Calculated properties

Formula & Space group & System & Method & Remark & Result \\
\hline
HfZr$_2$VO$_8$ & Amm2 & - & r2SCAN+rVV10 & doubtful & spin polarisation near the Fermi level 99.96 % \\
Ba$_2$RuVO$_6$ & P4/mmm & - & DFT-PBE & doubtful & spin polarisation near the Fermi level -2.51 % \\
Bi$_2$MnFeO$_6$ & R3 & - & DFT-PBE & doubtful & spin polarisation near the Fermi level -85.57 % \\
CaRuO$_2$S & P4/mmm & - & DFT-PBE & doubtful & spin polarisation near the Fermi level 18.13 %; highest spin moment of any atom 0.316 μ_B \\
Fe$_7$Co & Im$\bar{3}$m & - & DFT (LDA) & - & spin polarisation near the Fermi level 20.52 %; highest spin moment of any atom 2.144 μ_B \\
Pb$_2$TiRuO$_6$ & Pmm2 & same cell size and shape as Ba$_2$TiRuO$_6$ & revTPSS & doubtful & spin polarisation near the Fermi level 15.86 %; highest spin moment of any atom 0.906 μ_B \\
VHfCN & P4/mmm & -1% (001) biaxial strain & DFT-PBE & doubtful & spin polarisation near the Fermi level 9.05 %; highest spin moment of any atom 0.200 μ_B; strain-induced change in total energy 4.149 meV/atom \\
Mn$_6$Cd$_2$CN & P4/mmm & - & DFT-PBE & - & spin polarisation near the Fermi level -24.57 %; highest spin moment of any atom 3.145 μ_B \\
Lu$_2$MoN$_2$O$_2$ & P$\bar{6}$m2 & under 2.5 GPa & LAK & doubtful & spin polarisation near the Fermi level -27.67 % \\
MnCuTe$_2$ & P4/mmm & - & DFT (r2SCAN) & - & spin polarisation near the Fermi level 16.71 %; highest spin moment of any atom 4.209 μ_B \\
HfVTi2O8 & Cmm2 & - & DFT-PBE & doubtful & spin polarisation near the Fermi level 93.33 % \\
Li$_4$MnCo$_3$O$_8$ & R$\bar{3}$m & - & DFT (r2SCAN) & doubtful: the average over energy may be far from the value at the Fermi level itself, and can even change the other way & spin polarisation near the Fermi level -37.94 % \\